Calculated properties

compound	symmetry	method	result	experiment
hexagonal AsBeNa	P-6m2, no. 187	r²SCAN	magnetization M 0.00 μB/atom	-
monoclinic BiTe2	C2/m, no. 12	r2SCAN+rVV10	enthalpy of formation -0.16 eV/atom	-
monoclinic Cr3NaO8	C2/m, no. 12	GGA-PBE	density 3.06 g cm⁻³; E_compound − E_competing phases -37 meV atom⁻¹; cohesive energy Ec 5.10 eV/atom	-
tetragonal Cu10Ir5Ru2Ta3	P4/mmm, no. 123	GGA-PBE	enthalpy of formation -0.24 eV/atom	-
hexagonal AlScZn	P-62m, no. 189	r²SCAN	magnetization M 0.00 μB/atom	-
trigonal FrMo3O8	P-3m1, no. 164	r²SCAN	density 4.37 g cm⁻³; E_compound − E_competing phases 27 meV atom⁻¹	-
PbI2	P31c	GGA-PBE	density 5.36 g cm⁻³; cohesive energy Ec 2.49 eV/atom	PbI2 (P-3m1): cohesive energy 140.5 kcal/mol, or 2.031 eV per atom (298 K); PbI2 (hexagonal, P-3m1): density 6160 kg/m³ (298 K)
orthorhombic BeH3Na	P212121, no. 19	r²SCAN	density 1.15 g cm⁻³; E_compound − E_competing phases -24 meV atom⁻¹; cohesive energy Ec 2.64 eV/atom	-